{"formula": "Ge5Si2C5", "sg": "Pm", "xc": "r2SCAN", "mean nearest-neighbour (NN) separation for silicon [Å]": 1.897}
{"formula": "MgSiO3", "sg": "C2/m", "xc": "PBEsol", "mean nearest-neighbour (NN) separation for silicon [Å]": 1.624}